First-principles data

Calculations on Ba2FeUO6 (space group I4/mmm, tetragonal) with r2SCAN+U yield a largest site-resolved magnetic moment of 3.42 Bohr magnetons, a saturation magnetic polarisation J_s of 0.00 T and an energy advantage of parallel spin alignment over the best alternative arrangement of -2 meV per magnetic atom.

With r2SCAN+U, we obtain for zircon-type CeVO4 a modulus of elasticity in shear of 37 GPa and a Young's modulus of 101 GPa.

Calculations on Na2Fe2Se3S (space group C2) with r2SCAN+rVV10 yield a formation energy of -0.77 eV atom⁻¹.

Calculations on BaPa2O6 (space group P6_3/mcm, hexagonal) with r²SCAN yield a density of 6.79 g/cm3, an energy above the convex hull of competing phases of 99 meV/atom and a cohesive energy of 7.23 eV atom⁻¹.